B3LYP run on SnZr2O6 (P-31m) finished: ΔEf = -2.90 eV/atom
r²SCAN+U run on Mg3Cr2O7 (Cmc21) finished: ΔEf = -2.49 eV/atom
r2SCAN meta-GGA run on M'-TaLuO4 finished: ΔEf = -3.52 eV/atom
r2SCAN meta-GGA run on CaGa9ZrO18B (P6_3/m) finished: ΔEf = -2.39 eV/atom
r2SCAN meta-GGA run on Y3SiN2 (P6_3/mmc) finished: ΔEf = -1.45 eV/atom
HSE06 hybrid DFT run on Cd3Mg2SeS4 (I-4m2) finished: ΔEf = -1.06 eV/atom
r2SCAN meta-GGA run on Th5GeSe4 (Immm) finished: ΔEf = -1.60 eV/atom
r²SCAN+U run on 8H-BaMnO3 (P63/mmc) finished: ΔEf = -2.54 eV/atom